Computed values

Formula  System  Theory  Remark  Result
low-density a-InGaZnO4 model with ρ = 4.75 g·cm⁻³  Ga atom (bonded to 4 O; 3.37 Å from the defect) at an O vacancy holding two H (charge +2; as one H on metal and a hydroxyl; the missing O was bonded to 2 In, 1 Ga and 1 Zn; nearest metals Ga at 1.9 Å, In at 2.2 Å, In at 2.6 Å, Zn at 2.6 Å and Zn at 3.5 Å)  HSE06 on r²SCAN geometries  such values missed their lab check; a learned potential made the glass  quadrupole coupling C_Q of ⁷¹Ga 14.7 MHz
amorphous Ga2O3  Ga atom (bonded to 5 O; 3.22 Å from the defect) at an O vacancy (charge +2; the missing O was bonded to 3 Ga; nearest metals Ga at 2.6 Å, Ga at 2.8 Å, Ga at 2.8 Å, Ga at 3.0 Å and Ga at 3.2 Å)  r²SCAN  such values missed their lab check; a learned potential made the glass  quadrupole coupling C_Q of ⁷¹Ga -7.7 MHz; field-gradient asymmetry η 0.55